First-principles data

clean Mo(110), surface Mo atom (bonded to 10 Mo, and to Si of the adsorbate; 0.1 Å above the adsorbate-free surface's top heavy atom) beside the adsorbed product of the step SiH2* → SiH* + H* (earlier: SiH4 dissociates at its bond to H, then the fragment gives H to the face), surface coverage 0.89 nm⁻²
functional: r²SCAN+rVV10
remark: the product may have lower forms
shortest bond length Mo-Mo: 2.71 Å
longest bond length Mo-Mo: 3.16 Å
bond length Mo-Si (to the adsorbate): 2.88 Å